Relaxed structures from a DFT study of interstitial Si at the Si core of the basal 90° Shockley partial in SiC (P63mc)

They can include metastable forms and reference structures, such as a clean host or a free molecule. Learned potentials proposed many of the starting structures, and made any amorphous part.

The defect in the dipole's cell (C448Si449, charge +1, net moment 1 μB), relaxed in r2SCAN:
897
Lattice="19.5304 -20.1947 -1.4829 17.7455 20.1947 1.5496 0 0 12.3107" pbc="T T T"
C 7.013 -2.979 -0.082
Si 5.336 -2.253 -0.099
C 19.112 -17.968 -0.019
Si 20.91 -17.345 -0.024
C 20.989 -15.451 -0.003
C 15.695 -15.419 -0.001
Si 17.47 -14.797 0.002
Si 22.781 -14.828 0.002
C 17.501 -12.905 0.02
C 22.816 -12.923 0.026
Si 15.74 -12.27 0.021
Si 21.044 -12.287 0.025
Si 26.39 -12.32 0.048
C 10.428 -10.411 0.025
C 15.735 -10.393 0.037
C 21.051 -10.392 0.042
Si 13.963 -9.774 0.036
Si 19.271 -9.76 0.043
C 8.646 -7.95 0.004
Si 10.418 -7.354 0.038
C 31.825 -5.324 0.044
Si 6.935 -4.852 -0.032
C 33.758 -2.815 0.014
C 28.177 -2.609 0.03
Si 31.996 -2.154 0.009
C 26.399 -10.401 0.054
Si 24.619 -9.753 0.051
C 13.937 -7.898 0.052
C 19.246 -7.863 0.06
C 24.614 -7.835 0.064
C 29.979 -7.838 0.061
Si 15.691 -7.257 0.06
Si 21.017 -7.234 0.064
Si 26.401 -7.19 0.068
C 10.41 -5.506 0.062
C 15.637 -5.374 0.083
C 20.961 -5.341 0.081
C 26.386 -5.267 0.083
Si 12.135 -4.817 0.084
Si 17.382 -4.728 0.085
Si 22.729 -4.7 0.084
Si 28.187 -4.592 0.051
C 12.08 -2.933 0.13
C 17.262 -2.836 0.104
C 22.61 -2.802 0.101
Si 15.469 -2.218 0.117
Si 20.779 -2.191 0.099
Si 26.222 -2.092 0.135
C 15.244 -0.334 0.143
C 20.578 -0.304 0.101
Si 18.762 0.324 0.106
Si 10.317 -2.407 0.156
Si 13.419 0.279 0.193
Si 24.042 0.367 0.165
C 25.823 -0.235 0.328
C 9.895 -0.574 0.452
C 8.309 -0.559 1.103
Si 7.89 -2.391 1.443
C 2.938 -0.318 1.423
C 29.64 -0.192 1.382
Si 4.764 0.292 1.372
C 4.942 2.182 1.436
Si 6.781 2.765 1.442
Si 18.256 -17.329 1.522
C 23.66 -15.473 1.536
C 18.334 -15.438 1.538
Si 14.841 -14.766 1.54
Si 20.116 -14.811 1.539
Si 7.766 -7.348 1.537
C 7.779 -5.494 1.522
C 4.443 -2.876 1.452
Si 2.721 -2.213 1.459
Si 34.693 -2.185 1.543
Si 29.214 -2.058 1.507
C 34.89 -0.289 1.528
Si 36.696 0.336 1.524
Si 31.431 0.393 1.474
C 31.598 2.282 1.524
Si 33.374 2.889 1.532
Si 28.17 3.049 1.53
C 6.822 4.673 1.497
C 28.179 4.887 1.546
Si 29.953 5.466 1.549
Si 10.433 10.427 1.549
C 15.805 12.307 1.537
C 21.1 12.284 1.535
Si 17.588 12.931 1.532
Si 22.872 12.889 1.535
Si 12.249 12.965 1.538
C 17.651 14.823 1.514
C 22.91 14.764 1.513
Si 14.112 15.48 1.517
Si 19.442 15.452 1.506
C 19.567 17.349 1.478
Si 17.828 17.996 1.484
C 14.859 -12.886 1.557
C 20.153 -12.913 1.56
C 25.489 -12.949 1.579
Si 13.094 -12.264 1.557
Si 18.386 -12.28 1.561
Si 23.714 -12.299 1.57
C 13.087 -10.401 1.571
C 18.387 -10.392 1.577
C 23.724 -10.392 1.585
Si 11.313 -9.801 1.567
Si 16.613 -9.761 1.579
Si 21.94 -9.758 1.584
Si 27.292 -9.757 1.597
C 11.3 -7.942 1.577
C 16.583 -7.873 1.596
C 21.923 -7.854 1.6
C 27.298 -7.826 1.605
Si 13.051 -7.294 1.593
Si 18.346 -7.243 1.601
Si 23.701 -7.218 1.605
Si 29.085 -7.186 1.596
C 13.014 -5.422 1.619
C 18.285 -5.356 1.619
C 23.656 -5.317 1.62
C 29.1 -5.248 1.588
Si 9.541 -4.916 1.602
Si 14.746 -4.75 1.626
Si 20.041 -4.717 1.62
Si 25.437 -4.663 1.626
Si 30.933 -4.666 1.576
C 19.912 -2.823 1.631
C 31.012 -2.759 1.55
Si 18.107 -2.201 1.639
Si 23.462 -2.169 1.645
C 17.905 -0.316 1.645
C 10.509 2.084 1.648
C 15.933 2.202 1.64
C 21.241 2.231 1.625
C 26.432 2.399 1.607
Si 12.301 2.768 1.645
Si 17.693 2.839 1.624
Si 22.975 2.883 1.613
C 12.237 4.67 1.602
C 17.612 4.727 1.599
C 22.919 4.764 1.591
Si 8.628 5.282 1.563
Si 14.019 5.33 1.599
Si 19.375 5.368 1.591
Si 24.66 5.438 1.575
C 8.636 7.213 1.557
C 13.993 7.237 1.577
C 19.339 7.259 1.574
C 24.643 7.304 1.569
C 29.955 7.329 1.565
Si 12.205 7.859 1.57
Si 17.558 7.88 1.573
Si 22.867 7.899 1.569
Si 28.181 7.93 1.566
C 12.21 9.772 1.554
C 17.552 9.771 1.556
C 22.857 9.768 1.558
Si 15.779 10.405 1.553
Si 21.088 10.399 1.553
Si 26.396 10.385 1.562
C 9.557 -3.087 1.666
C 14.644 -2.858 1.656
C 25.333 -2.766 1.654
Si 12.861 -2.259 1.679
C 23.184 -0.286 1.672
Si 16.094 0.31 1.668
Si 21.386 0.339 1.65
C 12.572 -0.377 1.76
Si 26.619 0.555 1.841
Si 10.702 0.185 1.891
Si 7.494 0.206 2.751
Si 28.817 0.597 2.828
C 5.623 -0.36 2.881
Si 6.936 -4.852 3.046
C 7.013 -2.98 2.995
C 28.174 -2.603 3.037
Si 5.337 -2.253 2.979
C 32.221 -0.253 3.041
Si 2.081 0.322 2.971
C 7.687 2.103 2.971
C 2.247 2.213 2.992
C 29.014 2.427 3.045
Si 4.061 2.825 2.983
Si 5.933 5.329 3.037
C 20.293 14.807 3.05
Si 22.073 15.423 3.044
Si 16.788 15.465 3.05
C 16.912 17.363 3.026
C 19.11 -17.967 3.058
Si 20.909 -17.345 3.053
C 20.988 -15.451 3.074
C 15.697 -15.413 3.076
Si 17.472 -14.794 3.079
Si 22.78 -14.829 3.079
C 17.503 -12.903 3.097
C 22.815 -12.925 3.103
Si 15.741 -12.268 3.098
Si 21.043 -12.288 3.102
Si 26.389 -12.322 3.125
C 10.428 -10.411 3.102
C 15.736 -10.391 3.114
C 21.049 -10.393 3.119
C 26.398 -10.405 3.131
Si 13.963 -9.773 3.113
Si 19.27 -9.76 3.12
Si 24.618 -9.756 3.128
C 8.646 -7.95 3.082
C 13.938 -7.897 3.13
C 19.243 -7.865 3.137
C 24.612 -7.836 3.142
C 29.981 -7.849 3.127
Si 10.418 -7.354 3.115
Si 15.692 -7.256 3.138
Si 21.013 -7.236 3.141
Si 26.398 -7.19 3.147
C 10.41 -5.506 3.139
C 31.818 -5.319 3.117
Si 28.186 -4.592 3.122
C 33.761 -2.809 3.08
Si 32.005 -2.15 3.066
Si 34.039 0.357 3.06
C 34.214 2.246 3.07
Si 9.545 2.69 3.14
Si 25.56 2.988 3.12
Si 30.78 2.965 3.059
C 9.529 4.623 3.119
C 14.935 4.709 3.143
C 20.269 4.742 3.134
C 25.544 4.839 3.12
C 30.817 4.831 3.084
Si 11.321 5.293 3.132
Si 16.707 5.354 3.136
Si 22.02 5.393 3.123
Si 27.302 5.476 3.094
C 11.312 7.216 3.111
C 16.672 7.252 3.115
C 21.993 7.273 3.11
C 27.295 7.332 3.104
Si 9.531 7.857 3.096
Si 14.885 7.871 3.113
Si 20.216 7.888 3.11
Si 25.519 7.922 3.105
C 9.537 9.778 3.086
C 14.885 9.77 3.095
C 20.207 9.769 3.095
C 25.511 9.778 3.101
Si 13.108 10.411 3.091
Si 18.438 10.405 3.092
Si 23.737 10.39 3.095
C 13.133 12.324 3.078
C 18.46 12.3 3.074
C 23.739 12.261 3.079
Si 14.926 12.941 3.073
Si 20.236 12.919 3.071
C 14.985 14.838 3.057
C 15.638 -5.373 3.16
C 20.952 -5.344 3.157
C 26.379 -5.259 3.16
Si 12.135 -4.817 3.161
Si 17.384 -4.727 3.162
Si 22.717 -4.705 3.16
C 12.081 -2.933 3.208
C 17.268 -2.833 3.182
C 22.571 -2.808 3.164
Si 10.318 -2.407 3.234
Si 15.472 -2.217 3.195
Si 20.754 -2.189 3.169
Si 26.198 -2.111 3.186
C 15.249 -0.332 3.221
C 20.53 -0.304 3.176
Si 18.738 0.325 3.183
Si 23.965 0.376 3.216
C 13.243 2.17 3.195
C 18.592 2.217 3.166
C 23.858 2.268 3.163
Si 15.015 2.818 3.176
Si 20.338 2.858 3.155
C 25.783 -0.248 3.272
Si 13.421 0.279 3.271
C 9.895 -0.574 3.53
C 8.309 -0.559 4.181
Si 29.312 -1.971 4.435
Si 4.764 0.292 4.449
C 4.442 -2.876 4.529
Si 7.891 -2.391 4.521
Si 2.72 -2.213 4.536
C 2.937 -0.318 4.5
C 29.52 -0.093 4.46
C 4.942 2.182 4.513
Si 6.781 2.765 4.519
C 18.015 19.893 4.541
Si 18.256 -17.328 4.599
C 23.66 -15.473 4.614
C 18.334 -15.437 4.616
Si 14.847 -14.761 4.619
Si 20.117 -14.811 4.617
C 14.862 -12.883 4.635
C 20.153 -12.912 4.638
Si 13.096 -12.263 4.635
Si 18.387 -12.279 4.639
Si 23.712 -12.302 4.647
C 13.088 -10.4 4.648
Si 11.313 -9.801 4.645
Si 7.766 -7.348 4.615
C 7.779 -5.494 4.599
C 29.104 -5.293 4.645
Si 30.924 -4.662 4.649
C 31.045 -2.742 4.597
Si 34.682 -2.182 4.621
C 34.882 -0.286 4.597
Si 36.691 0.336 4.597
Si 31.393 0.439 4.554
C 31.598 2.306 4.598
Si 33.378 2.898 4.608
Si 28.197 3.022 4.611
C 6.822 4.673 4.574
C 28.179 4.866 4.628
Si 8.628 5.282 4.64
Si 24.651 5.453 4.648
Si 29.955 5.461 4.629
C 8.637 7.213 4.635
C 24.64 7.313 4.644
C 29.954 7.326 4.643
Si 12.206 7.858 4.648
Si 22.864 7.903 4.647
Si 28.181 7.93 4.643
C 12.211 9.77 4.632
C 17.552 9.771 4.634
C 22.855 9.771 4.636
Si 10.434 10.422 4.621
Si 15.778 10.407 4.631
Si 21.087 10.4 4.631
Si 26.396 10.384 4.641
C 15.803 12.309 4.615
C 21.1 12.285 4.613
Si 17.587 12.932 4.61
Si 22.872 12.889 4.613
Si 12.247 12.967 4.613
C 17.649 14.825 4.592
C 22.91 14.764 4.591
Si 14.108 15.484 4.591
Si 19.44 15.452 4.584
C 19.562 17.349 4.555
Si 17.822 17.997 4.561
C 25.489 -12.951 4.657
C 18.388 -10.392 4.656
C 23.721 -10.398 4.66
Si 16.613 -9.761 4.657
Si 21.938 -9.761 4.662
Si 27.29 -9.763 4.673
C 11.3 -7.942 4.655
C 16.584 -7.873 4.674
C 21.917 -7.858 4.677
C 27.293 -7.836 4.681
Si 13.051 -7.294 4.67
Si 18.346 -7.243 4.679
Si 23.693 -7.225 4.682
Si 29.089 -7.211 4.66
C 13.015 -5.422 4.696
C 18.286 -5.355 4.698
C 23.642 -5.325 4.697
Si 9.541 -4.916 4.68
Si 14.747 -4.75 4.704
Si 20.041 -4.715 4.701
Si 25.416 -4.672 4.703
C 9.557 -3.087 4.744
C 14.646 -2.858 4.734
C 19.918 -2.82 4.718
C 25.243 -2.768 4.691
Si 18.109 -2.2 4.723
Si 23.403 -2.165 4.699
C 17.906 -0.314 4.734
C 23.118 -0.276 4.727
Si 21.348 0.343 4.714
C 10.509 2.084 4.726
C 15.932 2.203 4.72
C 21.226 2.236 4.697
C 26.439 2.376 4.666
Si 12.302 2.768 4.723
Si 17.691 2.84 4.706
Si 22.954 2.902 4.685
C 12.237 4.67 4.68
C 17.612 4.727 4.68
C 22.911 4.776 4.663
Si 14.02 5.33 4.677
Si 19.374 5.369 4.672
C 13.994 7.237 4.655
C 19.339 7.26 4.653
Si 17.558 7.881 4.652
Si 12.863 -2.259 4.756
C 12.574 -0.377 4.838
Si 16.094 0.31 4.752
Si 26.366 0.559 4.774
Si 10.703 0.185 4.969
Si 7.494 0.206 5.828
C 5.623 -0.36 5.959
Si 2.08 0.322 6.047
C 7.687 2.103 6.048
C 19.111 -17.967 6.135
Si 20.91 -17.344 6.13
Si 6.935 -4.852 6.124
C 7.013 -2.98 6.073
Si 5.336 -2.253 6.056
C 32.216 -0.239 6.104
Si 34.039 0.36 6.128
Si 28.887 0.578 6.117
C 2.247 2.213 6.069
C 34.213 2.249 6.147
C 29.049 2.427 6.145
Si 4.061 2.825 6.06
Si 30.802 2.974 6.15
Si 5.933 5.328 6.115
Si 20.236 12.919 6.148
C 14.98 14.844 6.134
C 20.292 14.808 6.127
Si 22.073 15.423 6.122
Si 16.784 15.467 6.127
C 16.904 17.366 6.105
C 20.988 -15.451 6.152
C 15.701 -15.41 6.156
Si 17.474 -14.792 6.159
Si 22.781 -14.829 6.157
C 17.504 -12.902 6.176
C 22.816 -12.924 6.182
Si 15.741 -12.268 6.177
Si 21.044 -12.288 6.181
Si 26.389 -12.323 6.204
C 10.429 -10.412 6.18
C 15.736 -10.392 6.192
C 21.05 -10.393 6.198
C 26.396 -10.406 6.21
Si 13.963 -9.773 6.191
Si 19.271 -9.76 6.199
Si 24.61 -9.766 6.206
C 8.647 -7.95 6.16
C 13.938 -7.897 6.207
C 19.244 -7.864 6.215
C 24.595 -7.857 6.219
C 29.977 -7.843 6.212
Si 10.419 -7.354 6.193
Si 15.692 -7.256 6.216
Si 21.014 -7.235 6.219
Si 26.373 -7.223 6.224
C 10.41 -5.506 6.217
C 15.638 -5.373 6.238
C 20.956 -5.341 6.237
C 26.336 -5.322 6.236
C 31.814 -5.31 6.193
Si 12.135 -4.817 6.239
Si 28.165 -4.784 6.211
Si 17.384 -4.727 6.241
Si 22.721 -4.699 6.243
C 33.743 -2.801 6.165
Si 28.099 -2.519 6.193
Si 31.978 -2.135 6.16
C 25.579 -0.189 6.217
C 18.596 2.218 6.249
C 23.833 2.3 6.224
Si 9.545 2.69 6.217
Si 20.343 2.857 6.24
Si 25.542 3.021 6.192
C 9.529 4.623 6.197
C 14.935 4.709 6.222
C 20.273 4.741 6.216
C 30.825 4.837 6.166
C 25.539 4.858 6.178
Si 11.321 5.293 6.21
Si 16.707 5.354 6.215
Si 22.024 5.391 6.208
Si 27.305 5.478 6.171
C 11.312 7.216 6.189
C 16.672 7.252 6.194
C 21.996 7.272 6.19
C 27.297 7.332 6.18
Si 9.531 7.857 6.174
Si 14.885 7.871 6.191
Si 20.218 7.887 6.19
Si 25.519 7.918 6.184
C 9.538 9.779 6.163
C 14.884 9.771 6.173
C 20.208 9.769 6.173
C 25.511 9.775 6.181
Si 13.107 10.412 6.168
Si 18.438 10.405 6.17
Si 23.737 10.389 6.173
C 13.129 12.327 6.155
C 18.46 12.3 6.152
C 23.739 12.26 6.157
Si 14.923 12.945 6.151
C 12.081 -2.933 6.285
C 17.268 -2.834 6.262
C 22.595 -2.797 6.267
Si 10.318 -2.407 6.311
Si 15.472 -2.217 6.275
Si 20.766 -2.185 6.262
Si 25.916 -2.014 6.258
C 15.248 -0.333 6.301
C 20.555 -0.298 6.277
Si 18.749 0.326 6.274
Si 23.875 0.42 6.272
C 13.242 2.17 6.274
Si 15.014 2.818 6.256
Si 13.421 0.279 6.35
C 9.895 -0.574 6.607
Si 26.783 0.66 7.24
C 8.309 -0.559 7.258
Si 4.763 0.292 7.526
C 4.441 -2.876 7.607
Si 7.89 -2.391 7.598
Si 2.72 -2.213 7.613
C 2.936 -0.318 7.576
C 4.942 2.183 7.59
Si 6.781 2.765 7.597
C 19.561 17.35 7.632
Si 17.821 17.997 7.637
C 18.013 19.893 7.615
Si 18.261 -17.327 7.679
C 23.66 -15.473 7.692
C 18.337 -15.437 7.694
Si 14.843 -14.767 7.698
Si 20.118 -14.81 7.696
C 25.489 -12.95 7.736
C 14.86 -12.887 7.713
C 20.154 -12.912 7.716
Si 13.096 -12.262 7.715
Si 18.387 -12.279 7.718
Si 23.713 -12.302 7.727
C 13.088 -10.4 7.727
C 18.388 -10.392 7.734
C 23.722 -10.398 7.743
Si 11.313 -9.801 7.722
Si 16.613 -9.761 7.735
Si 21.94 -9.759 7.741
C 11.3 -7.942 7.732
Si 7.766 -7.348 7.693
Si 13.051 -7.294 7.748
C 7.779 -5.494 7.677
Si 30.935 -4.67 7.74
C 31.072 -2.759 7.745
Si 34.685 -2.182 7.7
C 34.886 -0.286 7.669
C 29.706 -0.114 7.672
Si 36.694 0.337 7.671
Si 31.475 0.428 7.675
C 31.614 2.307 7.691
C 26.453 2.421 7.67
Si 33.386 2.902 7.694
Si 28.199 3.052 7.692
C 6.822 4.673 7.652
C 28.19 4.887 7.707
Si 8.628 5.282 7.718
Si 24.665 5.431 7.739
Si 29.961 5.469 7.709
C 8.637 7.213 7.712
C 13.993 7.237 7.732
C 19.339 7.259 7.732
C 24.646 7.299 7.727
C 29.958 7.331 7.722
Si 12.206 7.858 7.726
Si 17.558 7.881 7.73
Si 22.869 7.896 7.727
Si 28.182 7.929 7.722
C 12.21 9.771 7.709
C 17.552 9.771 7.712
C 22.858 9.766 7.714
Si 10.433 10.423 7.702
Si 15.777 10.407 7.708
Si 21.089 10.398 7.709
Si 26.397 10.384 7.719
C 15.802 12.31 7.691
C 21.101 12.283 7.69
Si 17.587 12.932 7.687
Si 22.872 12.888 7.691
Si 12.243 12.971 7.69
C 17.648 14.825 7.668
C 22.91 14.764 7.669
Si 14.103 15.49 7.67
Si 19.44 15.452 7.661
Si 27.29 -9.763 7.754
C 16.584 -7.873 7.752
C 21.921 -7.854 7.757
C 27.294 -7.837 7.759
Si 18.346 -7.243 7.757
Si 23.698 -7.219 7.76
Si 29.092 -7.215 7.765
C 13.015 -5.422 7.774
C 18.286 -5.355 7.777
C 23.652 -5.313 7.778
C 29.112 -5.302 7.768
Si 9.541 -4.916 7.757
Si 14.746 -4.75 7.782
Si 20.042 -4.716 7.781
Si 25.429 -4.654 7.784
C 9.557 -3.087 7.821
C 14.645 -2.858 7.811
C 19.919 -2.821 7.8
Si 12.862 -2.259 7.834
Si 18.111 -2.201 7.802
Si 23.43 -2.156 7.832
C 17.909 -0.315 7.816
Si 16.096 0.31 7.831
Si 21.393 0.344 7.828
C 10.509 2.084 7.804
C 15.934 2.202 7.799
C 21.243 2.234 7.783
Si 12.301 2.768 7.8
Si 17.694 2.84 7.786
Si 22.975 2.894 7.778
C 12.237 4.67 7.758
C 17.613 4.727 7.758
C 22.92 4.769 7.751
Si 14.02 5.33 7.755
Si 19.375 5.368 7.752
C 25.278 -2.723 7.857
Si 29.357 -1.971 7.902
C 12.572 -0.377 7.916
C 23.201 -0.27 7.851
Si 10.702 0.185 8.047
C 27.199 0.025 8.842
Si 7.493 0.206 8.905
C 5.622 -0.36 9.036
Si 5.336 -2.253 9.133
Si 2.081 0.322 9.124
C 7.687 2.103 9.126
C 2.247 2.213 9.147
Si 4.061 2.825 9.138
C 19.116 -17.967 9.215
Si 20.912 -17.344 9.209
C 20.989 -15.451 9.231
C 15.697 -15.418 9.233
Si 17.472 -14.796 9.236
Si 22.781 -14.829 9.235
C 8.647 -7.95 9.237
Si 6.935 -4.852 9.201
C 7.013 -2.979 9.15
C 32.288 -0.257 9.204
Si 34.073 0.355 9.219
Si 28.92 0.549 9.193
C 34.224 2.247 9.229
C 29.008 2.406 9.238
Si 30.781 2.96 9.234
C 30.817 4.827 9.245
Si 5.933 5.328 9.193
C 9.538 9.779 9.243
C 14.884 9.771 9.25
Si 13.107 10.412 9.245
Si 18.439 10.404 9.247
C 13.129 12.327 9.231
C 18.46 12.3 9.228
C 23.739 12.259 9.234
Si 14.923 12.944 9.227
Si 20.236 12.919 9.225
C 14.98 14.843 9.209
C 20.292 14.807 9.204
Si 22.073 15.423 9.199
Si 16.785 15.466 9.204
C 16.906 17.365 9.181
C 17.502 -12.904 9.253
C 22.816 -12.924 9.261
Si 15.74 -12.27 9.255
Si 21.044 -12.287 9.259
Si 26.389 -12.322 9.282
C 10.429 -10.411 9.257
C 15.736 -10.392 9.27
C 21.05 -10.392 9.276
C 26.398 -10.405 9.289
Si 13.963 -9.773 9.269
Si 19.271 -9.76 9.277
Si 24.619 -9.755 9.283
C 13.938 -7.897 9.285
C 19.245 -7.864 9.293
C 29.983 -7.851 9.302
C 24.614 -7.834 9.296
Si 10.418 -7.354 9.271
Si 15.692 -7.256 9.294
Si 21.015 -7.234 9.298
Si 26.4 -7.187 9.298
C 10.41 -5.507 9.295
C 15.638 -5.374 9.316
C 20.958 -5.342 9.316
C 26.386 -5.253 9.312
C 31.824 -5.325 9.277
Si 12.135 -4.817 9.316
Si 17.383 -4.728 9.319
Si 22.723 -4.699 9.323
Si 28.206 -4.608 9.295
C 17.266 -2.835 9.339
C 33.776 -2.816 9.256
C 28.215 -2.651 9.343
Si 20.768 -2.191 9.346
Si 32.029 -2.152 9.261
C 18.602 2.216 9.327
C 23.889 2.259 9.303
Si 9.544 2.69 9.295
Si 15.014 2.818 9.333
Si 20.351 2.855 9.319
Si 25.604 2.926 9.28
C 9.529 4.623 9.275
C 14.934 4.709 9.299
C 20.275 4.739 9.293
C 25.565 4.802 9.265
Si 11.32 5.293 9.287
Si 16.707 5.354 9.293
Si 22.028 5.386 9.287
Si 27.307 5.474 9.253
C 11.312 7.216 9.266
C 16.672 7.252 9.271
C 21.996 7.269 9.269
C 27.296 7.331 9.258
Si 9.532 7.857 9.252
Si 14.885 7.871 9.268
Si 20.219 7.886 9.267
Si 25.522 7.917 9.262
C 20.208 9.768 9.251
C 25.511 9.774 9.258
Si 23.738 10.388 9.251
C 12.08 -2.933 9.363
C 22.587 -2.802 9.358
Si 10.317 -2.407 9.389
Si 15.471 -2.218 9.352
Si 26.271 -2.131 9.388
C 15.247 -0.333 9.379
C 20.565 -0.306 9.357
Si 13.42 0.279 9.427
Si 18.757 0.324 9.352
Si 24.122 0.379 9.364
C 13.242 2.17 9.351
C 25.998 -0.255 9.639
C 9.894 -0.574 9.685
C 8.309 -0.559 10.336
Si 4.763 0.292 10.604
C 4.442 -2.876 10.684
Si 7.89 -2.391 10.676
Si 2.721 -2.213 10.691
C 2.936 -0.318 10.655
C 29.698 -0.204 10.683
Si 31.469 0.389 10.736
C 4.942 2.183 10.668
Si 6.781 2.765 10.675
C 6.822 4.673 10.73
C 17.649 14.824 10.745
C 22.91 14.764 10.746
Si 19.44 15.452 10.738
C 19.563 17.349 10.709
Si 17.822 17.996 10.715
C 18.014 19.893 10.692
Si 18.258 -17.329 10.756
C 23.661 -15.473 10.77
C 18.335 -15.438 10.771
Si 14.841 -14.767 10.774
Si 20.117 -14.811 10.773
C 14.86 -12.887 10.79
C 20.153 -12.912 10.793
C 25.489 -12.949 10.814
Si 13.095 -12.263 10.79
Si 18.386 -12.28 10.795
Si 23.714 -12.299 10.804
C 13.088 -10.4 10.804
C 18.387 -10.392 10.812
C 23.724 -10.392 10.819
Si 11.313 -9.801 10.8
Si 16.613 -9.762 10.812
Si 21.941 -9.758 10.818
Si 27.292 -9.756 10.829
C 11.3 -7.942 10.81
C 16.584 -7.873 10.83
C 21.924 -7.853 10.833
C 27.298 -7.825 10.836
Si 7.766 -7.348 10.77
Si 13.051 -7.295 10.826
Si 18.346 -7.243 10.835
Si 23.703 -7.217 10.838
Si 29.088 -7.19 10.835
C 7.779 -5.494 10.755
C 29.108 -5.259 10.833
Si 9.54 -4.916 10.835
Si 30.941 -4.672 10.816
C 31.029 -2.767 10.797
Si 34.7 -2.186 10.784
Si 29.237 -2.071 10.817
C 34.907 -0.29 10.759
Si 36.703 0.336 10.755
C 31.602 2.282 10.764
Si 22.997 2.874 10.847
Si 33.378 2.891 10.768
Si 28.174 3.036 10.786
C 12.237 4.67 10.835
C 17.613 4.727 10.835
C 22.927 4.756 10.822
C 28.182 4.879 10.787
Si 8.628 5.283 10.796
Si 14.019 5.33 10.832
Si 19.376 5.367 10.828
Si 24.671 5.422 10.805
Si 29.954 5.463 10.787
C 8.637 7.214 10.79
C 13.994 7.237 10.81
C 19.339 7.258 10.808
C 24.647 7.293 10.798
C 29.956 7.328 10.8
Si 12.206 7.858 10.803
Si 17.558 7.88 10.807
Si 22.871 7.894 10.803
Si 28.181 7.93 10.799
C 12.211 9.77 10.787
C 17.552 9.771 10.789
C 22.858 9.765 10.791
Si 10.435 10.42 10.785
Si 15.778 10.406 10.785
Si 21.09 10.397 10.786
Si 26.397 10.384 10.796
C 15.803 12.309 10.768
C 21.101 12.283 10.768
Si 17.587 12.931 10.764
Si 22.872 12.888 10.768
Si 12.248 12.964 10.772
Si 14.114 15.48 10.752
C 13.014 -5.423 10.851
C 18.286 -5.356 10.854
C 23.66 -5.317 10.853
Si 14.745 -4.751 10.859
Si 20.042 -4.717 10.857
Si 25.443 -4.665 10.866
C 9.556 -3.087 10.899
C 14.643 -2.859 10.888
C 19.914 -2.824 10.878
C 25.348 -2.77 10.906
Si 12.861 -2.259 10.911
Si 18.109 -2.203 10.879
Si 23.487 -2.167 10.882
C 17.908 -0.317 10.889
C 23.273 -0.28 10.895
Si 16.095 0.31 10.907
Si 21.436 0.337 10.878
C 10.509 2.084 10.881
C 15.934 2.202 10.875
C 21.259 2.228 10.853
C 26.447 2.367 10.853
Si 12.301 2.768 10.878
Si 17.695 2.839 10.861
C 12.571 -0.377 10.993
Si 10.701 0.185 11.124
Si 26.652 0.537 11.216
Si 7.493 0.206 11.983
C 5.622 -0.36 12.114
Si 28.864 0.56 12.133
Si 2.083 0.322 12.205
C 7.687 2.103 12.204
C 2.248 2.213 12.226
Si 4.062 2.825 12.216
C 32.276 -0.264 12.276
Si 34.065 0.352 12.294
C 34.219 2.243 12.305
C 29.023 2.411 12.304
Si 30.783 2.958 12.304
C 30.819 4.827 12.32
Si 5.933 5.329 12.271
Si 27.301 5.481 12.326
C 11.312 7.216 12.344
C 16.672 7.252 12.348
C 21.998 7.267 12.343
C 27.295 7.336 12.335
Si 9.531 7.857 12.331
Si 14.885 7.871 12.346
Si 20.219 7.885 12.343
Si 25.519 7.916 12.337
C 9.537 9.778 12.322
C 14.885 9.77 12.328
C 20.209 9.767 12.328
C 25.51 9.774 12.334
Si 13.108 10.41 12.324
Si 18.439 10.404 12.324
Si 23.737 10.389 12.328
C 13.133 12.323 12.312
C 18.46 12.299 12.306
C 23.739 12.26 12.312
Si 14.926 12.94 12.307
Si 20.236 12.919 12.303
C 14.986 14.837 12.291
C 20.293 14.807 12.282
Si 22.073 15.423 12.276
Si 16.789 15.464 12.283
C 16.917 17.361 12.264
C 13.242 2.17 12.428
C 18.605 2.216 12.4
C 23.868 2.258 12.398
Si 9.545 2.69 12.373
Si 15.014 2.818 12.409
Si 20.355 2.852 12.389
Si 25.568 2.977 12.376
C 9.529 4.623 12.352
C 14.934 4.71 12.376
C 20.277 4.737 12.367
C 25.548 4.833 12.352
Si 11.32 5.293 12.365
Si 16.706 5.354 12.369
Si 22.03 5.383 12.358
C 18.018 19.893 13.776
